| crystal | space group | case | functional | remark | result |
|---|---|---|---|---|---|
| TiNb2Si2 | P4/mbm | - | DFT-PBEsol | - | volume 15 Å³/atom |
| cobalt pyrophosphate(1 1 0) | C2/m | 10.0 Å slab | DFT-PBEsol | - | ionization energy 5.8 eV |
| TiAlN | I-4m2 | neutral Al vacancy, 30-atom cell | HSEsol | doubtful: the average over energy may be far from the value at the Fermi level itself, and can even change the other way | density of states within about 0.4 eV of the Fermi level 0.390 states/eV per atom |
| ZnCd$_5$Se$_3$S$_3$ | Pm | - | DFT-PBEsol | - | density 5.222 g/cm³; mean distance to the nearest neighbour 2.488 Å; lattice constant a 7.213 Å; lattice constant b 4.156 Å; lattice constant c 10.19 Å; β of the conventional cell 90.05 ° |
| Pd8Zn2As | Immm | - | SG4 | doubtful: it includes the strain energy of another functional's geometry | energy of formation -0.3 eV/atom |
| Pd$_2$AgSn$_4$(10$\bar{1}$1) | R$\bar{3}$m | 3.7 Å slab | DFT (r2SCAN) | - | mean distance to the nearest neighbour 2.676 Å; distance between the film's outermost nuclei 1.789 Å; shortest distance between two atoms 2.658 Å |
| Au$_3$Cu$_2$(0 0 1) | C2/m | 4.5 Å slab | DFT-PBEsol | doubtful: the k-mesh, or the interpolation on it, may be too coarse | density of states within about 0.2 eV of the Fermi level 0.273 states/eV per atom |
| LaAuAs | P6$_3$/mmc | - | DFT-PBEsol | - | density of states within about 0.2 eV of the Fermi level 0.869 states/eV per atom; shear modulus (Hill average) 41.93 GPa; Young's modulus (Hill average) 109.4 GPa; elastic constant C11 171.5 GPa; elastic constant C12 82.63 GPa; elastic constant C13 64.24 GPa |
| ordered Ba$_{0.75}$Sr$_{0.25}$ | P$\bar{6}$m2 | - | DFT-PBEsol | - | volume 56 Å³/atom |
| Hf$_2$TiIrO$_8$ | - | (010) slab, ~10 Å thick ({110} of the parent tetragonal lattice), outermost O replaced by Se | DFT-PBEsol | - | mean distance to the nearest neighbour 2.010 Å; height between the outermost atoms 11.19 Å; distance from a replaced site to the nearest atom of the rest of the film 2.441 Å |
| Sr2ScNbO6 | P21/c | (010) surface, 8.5 Å film | rev-vdW-DF2 | - | ionization energy 6.1 eV |
| cristobalite-like GeSe2 | I-42d | Zn substituting for Ge, 6.25% Zn | DFT-PBEsol | - | lattice constant a 5.635 Å; lattice constant c 9.838 Å; mean distance from the doped site to its 4 nearest neighbours 2.424 Å; change in volume per atom -2.983 % |
| RbNiC$_2$N$_2$Cl | I4/mmm | - | PBEsol+U | - | largest spin moment on one atom 1.770 μB |
| Hf3Fe2Ni | P4/mmm | neutral Ni-on-Fe antisite, 24-atom cell | DFT (LDA) | - | density of states within about 0.4 eV of the Fermi level 0.849 states/eV per atom |
| FeSb2O6 | P42/mnm | - | DFT-PBEsol | - | density of states within about 0.4 eV of the Fermi level 0.228 states/eV per atom; spin polarisation near the Fermi level -82.75 %; largest spin moment on one atom 3.577 μB |
| RbBeCl$_3$ | C2/m | neutral Cl self-interstitial (Cl$_\text{i}$), supercell of 30 atoms | r²SCAN+D3(BJ) | - | net spin moment of the cell 1 μB; largest spin moment on one atom 0.368 μB |
| VCoNi$_3$Si$_7$ | Amm2 | Si-site Sb (Sb$_\text{Si}$) (site 3 of 5), 1/14 substitution | r²SCAN+SOC | - | density of states within about 0.4 eV of the Fermi level 0.405 states/eV per atom |
| Ag$_2$HgSiSe$_4$(1 0 0) | I$\bar{4}$2m | 8.8 Å slab | hybrid DFT (HSE06) | - | theoretical smallest direct gap 1.014 eV |
| Rb2NaHgF6 | I4/m | (100) surface, 6.1 Å film | r²SCAN+SOC | - | density of states within about 0.2 eV of the Fermi level 1.069 states/eV per atom |
| InAl$_2$P$_2$Sb(1 0 0) | I$\bar{4}$m2 | 4.1 Å slab | hybrid DFT (HSE06) | - | surface energy 0.6 J/m2 |
| Ca$_2$HFCl$_2$ | P$\bar{4}$m2 | - | rVV10 | - | elastic constant C44 33.83 GPa; Poisson's ratio (Hill average) 0.279; longitudinal speed of sound in a polycrystal 5.732 km/s; transverse speed of sound in a polycrystal 3.173 km/s; elastic Debye temperature 409.3 K |
| Nb$_3$Ni$_2$(1 1 0) | I4/mmm | 4.5 Å slab | DFT (r2SCAN) | - | surface energy 2.1 J/m2 |
| NbW$_2$Mo$_8$ | C2/m | neutral C at an interstitial site (C$_\text{i}$), 33-atom host supercell, chemical potentials taken from the elemental phases | DFT (r2SCAN) | - | defect formation energy 1.2 eV |
| Zr$_3$S$_4$Se$_2$ | P$\bar{3}$m1 | Se-site P (P$_\text{Se}$), 1/14 substitution | HSE06+D3(BJ) | - | theoretical gap between filled and empty levels 0.000 eV |